rhombohedral Na8SF6 (No. 148) was studied in AK13, where its calculated bandgap equals 7.65 eV.
triclinic InScK2I4Br2 (No. 2) (cell parameters taken from Rb2ScInI4Br2) was studied in DFT (r2SCAN), where its calculated bandgap equals 2.32 eV.
monoclinic ZnSn2O2Cl2 (No. 12) was studied in rVV10, where its ΔE_f equals -1.43 eV atom⁻¹.
Within DD-RSH-CAM+SOC, orthorhombic La2Br4ICl (No. 38) (under 1 GPa) is found to have a calculated direct band gap of 3.975 eV.
Y2NiGa (P4/mmm) was studied in DFT (r2SCAN), where its volume equals 21.0 Å^3/atom.
Within DFT-PBEsol, monoclinic Ir10CrTa (No. 12) (remark: without LO-TO splitting) is found to have a highest-frequency Γ mode without LO–TO splitting of 232 cm⁻¹.
Cs2VMnF6 (Fm-3m) (on the lattice of Rb2VMnF6) was studied in PBEsol+DMFT, where its highest long-lived on-site d-electron moment in the paramagnetic (PM) phase equals 4.920 μB and its max. instantaneous d moment equals 4.928 μB.
Within rSCAN, trigonal AlSiP (No. 156) ((0001) in-plane biaxial strain of -4.5%, no out-of-plane cell relaxation) is found to have a strain energy per atom of 65.61 meV atom⁻¹ and a mean in-plane stress σ_∥ (positive = tensile) of -12.39 GPa.
trigonal SnWS2Se2 (No. 164) was studied in rVV10, where its C33 equals 42.87 GPa, its C44 equals 12.96 GPa and its polycrystalline Poisson's ratio ν (Hill average) equals 0.263.
Within hybrid DFT (HSE06), Fe2CrCSn (P4/mmm) (remark: doubtful; without LO-TO splitting) is found to have a highest-frequency Γ mode without LO–TO splitting of 590 cm⁻¹.
Within DFT (r2SCAN), trigonal Cd6S2SeTe3 (No. 156) is found to have a conduction-band effective mass of 0.10 m_e.
rhombohedral Zn2Mg3O5 (No. 166) was studied in PBEsol+U, where its m_h* (harmonic average over directions) equals 1.216 m_e.
Within DFT (r2SCAN), tetragonal NiPtTi2Ge2 (No. 115) is found to have a unit-cell edge length a of 4.072 Å, a c-axis lattice parameter of 5.861 Å, a crystallographic density D_x of 8.456 g/cc and a mean nearest-neighbour (NN) spacing of 2.476 Å.
Within DFT-PBEsol, cubic BiLuSr2O6 (No. 225) is found to have a direction-averaged optical dielectric constant of 4.785, a n_∞ (orientational average) of 2.188 and a birefringence (n_e − n_o) of 0.000.
monoclinic Al2SSe2 (No. 9) was studied in optB88-vdW (remark: doubtful: it includes the strain energy of another functional's geometry), where its ΔE_f equals -1.05 eV atom⁻¹.
tetragonal AuLu2LiO2Te2 (No. 115) was studied in DFT-PBEsol, where its C33 equals 110.2 GPa, its C44 equals 27.14 GPa, its polycrystalline Poisson's ratio ν (Hill average) equals 0.298, its longitudinal sound velocity v_l (polycrystalline) equals 3.658 km s⁻¹, its S-wave velocity of the polycrystalline material equals 1.962 km s⁻¹ and its elastic-constant Debye temperature T_D equals 246.4 K.
trigonal LaCaNaF6 (No. 143) (biaxial ε_∥ = -2%, (0001) plane) was studied in DFT (r2SCAN), where its volume equals 13.0 Å^3/atom.
Within DFT (LDA), hexagonal Mn2Ge (No. 194) ((0001) in-plane biaxial strain of +1%, no out-of-plane cell relaxation) is found to have a mean density of states in a window of roughly ±0.2 eV centred on E_F of 0.998 states/eV per atom, a spin polarization around the Fermi energy of -28.18 % and a maximum site-projected spin moment of 2.724 μB.
cubic In4Cu (No. 221) was studied in hybrid DFT (HSE06) (remark: doubtful), where its mean density of states in a window of roughly ±0.2 eV centred on E_F equals 0.353 states/eV per atom.
Within DFT (r2SCAN), GaNb2C MAX phase (No. 194) (biaxial ε_∥ = -0.75%, (0001) plane) is found to have a mean density of states in a window of roughly ±0.2 eV centred on E_F of 0.406 states/eV per atom, a strain energy per atom of 1.341 meV atom⁻¹ and a mean in-plane stress σ_∥ (positive = tensile) of -2.179 GPa.
In3AlP3Sb (Pmm2) (+3% biaxial strain in the (100) plane) was studied in vdW-DF2 (remark: doubtful: the gap is so narrow that the bands may be crossed or inverted), where its calculated direct band gap equals 0.354 eV.
Within DFT (r2SCAN), tetragonal AlScN2 (No. 129) is found to have a crystallographic density D_x of 4.143 g/cc, a mean nearest-neighbour (NN) spacing of 2.007 Å, a unit-cell edge length a of 3.081 Å, a c-axis lattice parameter of 8.440 Å and an average distance from the Al site to its 6 nearest neighbors of 2.115 Å.
Within r²SCAN+SOC, tetragonal GaAuBa4 (No. 123) (remark: doubtful) is found to have a mean density of states in a window of roughly ±0.2 eV centred on E_F of 1.030 states/eV per atom.
Within DFT (r2SCAN), rhombohedral AlGa2Y2Sb5 (No. 160) is found to have a calculated bandgap of 0.63 eV.
orthorhombic NiPtAl4 (No. 65) was studied in DFT (r2SCAN) (remark: without LO-TO splitting), where its highest-frequency Γ mode without LO–TO splitting equals 341 cm⁻¹.
Within B3LYP, HgAl2Te4 (P-42m) is found to have a calculated direct band gap of 1.932 eV.
Within PET-OMAD-S (machine-learned potential), orthorhombic Pt3PdS4 (No. 69) is found to have a G_H of 26.40 GPa, a modulus of elasticity (Hill average) of 74.04 GPa, a maximum phonon frequency at Γ (simulation cell) of 449.9 cm⁻¹, a PtS–PdS mixing energy (P42/mmc endmembers as reference) of -2.931 meV atom⁻¹, a polycrystalline Poisson's ratio ν (Hill average) of 0.402 and a longitudinal sound velocity v_l (polycrystalline) of 4.168 km s⁻¹.
Within DFT (r2SCAN), trigonal IrKSe2 (No. 164) is found to have a ΔE_f of -0.77 eV atom⁻¹.
Experiment gives HfC (Fm-3m) a formation enthalpy of -230.3 kJ/mol (B1, 298 K). Within PET-OMAD-S (machine-learned potential), rock-salt HfC (No. 225) is found to have a ΔE_f of -1.01 eV atom⁻¹.
Within GW (G₀W₀@HSE06), trigonal Be2HgMgTe4 (No. 156) (cell parameters taken from CdHgBe2Te4) is found to have a calculated bandgap of 1.92 eV.
monoclinic Sn5Ge4Si3 (No. 8) was studied in PET-OMat-S (machine-learned potential), where its minimum optical phonon frequency ω_min at the Γ point (imaginary modes negative) equals 33.97 cm⁻¹.
Within hybrid DFT (HSE06), monoclinic Al2SiGeP2 (No. 8) is found to have a volume of 21.0 Å^3/atom.